## Rh self-diffusion along the Σ5 (210)[001] symmetric tilt grain boundary in fcc Rh
RPBE results
remark: the same calculation in r2SCAN missed its lab check
Em(V_Rh) along [001]: 0.86 eV
Em(V_Rh) along [1-20]: 1.16 eV
Rh SIA migration energy along [001]: 0.72 eV
Rh SIA migration energy along [1-20]: 1.03 eV